Computed values

UCuSb2 (space group P4/nmm) by DFT-LDA => density of states within about 0.2 eV of the Fermi level 2.147 states/eV per atom, spin polarisation near the Fermi level 82.96 %, largest spin moment on one atom 1.990 μB
AsSb (space group #11) by r²SCAN+rVV10 => density of states within about 0.2 eV of the Fermi level 0.159 states/eV per atom, mean Fermi velocity 5.732 10⁵ m/s, energy relative to the C2/m structure 72.71 meV/atom
SrZrNi2Sb2 (space group R3m) by r²SCAN => density of states within about 0.2 eV of the Fermi level 0.183 states/eV per atom
Sn2GeTe6 (space group P-3m1) by TPSS => density of states within about 0.2 eV of the Fermi level 0.600 states/eV per atom
Cu2Ni3Sn2 (space group #12), -0.75% biaxial strain in the (001) plane by GGA-PBEsol => density of states within about 0.2 eV of the Fermi level 0.586 states/eV per atom, energy relative to the unstrained cell 0.875 meV/atom, mean in-plane stress, positive in tension -1.162 GPa
Ru3CoNiSi5 (space group #99), at 8 GPa by r²SCAN => density of states within about 0.2 eV of the Fermi level 0.269 states/eV per atom
La6InGa2 (space group P-62m) by DFT-LDA => density of states within about 0.2 eV of the Fermi level 0.910 states/eV per atom
YCrFeCoC (space group #47), -3% biaxial strain in the (001) plane by GGA-PBEsol => density of states within about 0.2 eV of the Fermi level 0.829 states/eV per atom, spin polarisation near the Fermi level -20.30 %, largest spin moment on one atom 1.114 μB, energy relative to the unstrained cell 26.81 meV/atom, mean in-plane stress, positive in tension -13.10 GPa
ScPt2Au (space group #123) by r²SCAN => density of states within about 0.2 eV of the Fermi level 0.117 states/eV per atom
L12 Pt3In (space group Pm-3m), -0.8% uniaxial strain along [110] by HSE => density of states within about 0.2 eV of the Fermi level 0.522 states/eV per atom, mean Fermi velocity 5.670 10⁵ m/s
Pd5Cu (space group Cmmm) by DFT-LDA => density of states within about 0.2 eV of the Fermi level 1.414 states/eV per atom
YPt2Ge2 (space group P4/nmm), on the lattice of UPt2Ge2 by r²SCAN => density of states within about 0.2 eV of the Fermi level 0.488 states/eV per atom
PbGe3 (space group #115), +0.5% biaxial strain in the (110) plane by MGGAC => density of states within about 0.2 eV of the Fermi level 0.021 states/eV per atom
CoPt3 (space group #123) by WC => density of states within about 0.2 eV of the Fermi level 1.138 states/eV per atom, mean Fermi velocity 3.782 10⁵ m/s, spin polarisation near the Fermi level -17.58 %, largest spin moment on one atom 1.954 μB, orbital moment of the most magnetic element 0.064 μB; vs experiment: CoPt3 (Cu3Au type, Pm-3m): ordered moment 1.64 μB (for Co, atomically ordered)
Nb3Te2 (space group #139) by vdW-DF2 => density of states within about 0.2 eV of the Fermi level 0.491 states/eV per atom
La3BiSe2 (space group #164), at 1 GPa by r²SCAN => density of states within about 0.2 eV of the Fermi level 0.472 states/eV per atom
SnGeSi (space group #164) by DFT-LDA => density of states within about 0.2 eV of the Fermi level 0.206 states/eV per atom
SnGe4C (space group #156) by WC => density of states within about 0.2 eV of the Fermi level 0.166 states/eV per atom
VCo2Sn (space group #225) by WC => density of states within about 0.2 eV of the Fermi level 1.108 states/eV per atom, mean Fermi velocity 1.534 10⁵ m/s, spin polarisation near the Fermi level 56.86 %, largest spin moment on one atom 1.023 μB
WNb2S6 (space group #187), at 0.5 GPa by LAK => density of states within about 0.2 eV of the Fermi level 0.580 states/eV per atom
Cr3Ge (space group #194) by DFT-LDA => density of states within about 0.2 eV of the Fermi level 0.921 states/eV per atom
U2CoPtPb (space group #26) by OFR2 => density of states within about 0.2 eV of the Fermi level 1.722 states/eV per atom, spin polarisation near the Fermi level 56.94 %, largest spin moment on one atom 1.831 μB
VFeNi2 (space group #123), -0.5% biaxial strain in the (001) plane by PBEsol+SOC (remark: doubtful) => density of states within about 0.2 eV of the Fermi level 0.790 states/eV per atom, largest spin moment on one atom 1.401 μB, largest orbital moment on one atom, in size 0.045 μB
MnFe6Ge (space group #187), +1.2% uniaxial strain along [11-20] by r²SCAN (remark: doubtful: the cells may differ in a second way, such as a distortion that only some of them made, so their differences needn't come from the stated change) => density of states within about 0.2 eV of the Fermi level 0.580 states/eV per atom
Nb3Au2 (space group I4/mmm), -1.5% uniaxial strain along [001] by vdW-DF2 => density of states within about 0.2 eV of the Fermi level 0.687 states/eV per atom
3R-TaS2, +0.5% biaxial strain in the (0001) plane by r²SCAN+rVV10 => density of states within about 0.2 eV of the Fermi level 0.756 states/eV per atom, mean Fermi velocity 2.660 10⁵ m/s
SnGe3Pb6 (space group I-4m2) by GGA-PBEsol => density of states within about 0.2 eV of the Fermi level 0.207 states/eV per atom
Ge3Si3C2 (space group #6), +1.5% biaxial strain in the (001) plane, other dimensions held by r²SCAN => density of states within about 0.2 eV of the Fermi level 0.120 states/eV per atom, energy relative to the unstrained cell 5.888 meV/atom, mean in-plane stress, positive in tension 3.873 GPa
CrCu5 (space group #65) by GGA-PBEsol => density of states within about 0.2 eV of the Fermi level 0.490 states/eV per atom, spin polarisation near the Fermi level 4.85 %, largest spin moment on one atom 3.129 μB, orbital moment of the most magnetic element -0.015 μB
RuNiCu (space group #44), at 10 GPa by WC => density of states within about 0.2 eV of the Fermi level 1.437 states/eV per atom, mean Fermi velocity 2.128 10⁵ m/s
Ir2PtAl3 (space group #123), on the lattice of Co2PtAl3 by TPSS => density of states within about 0.2 eV of the Fermi level 0.190 states/eV per atom
Ag5Sn (space group #155) by GGA-PBEsol => density of states within about 0.2 eV of the Fermi level 0.266 states/eV per atom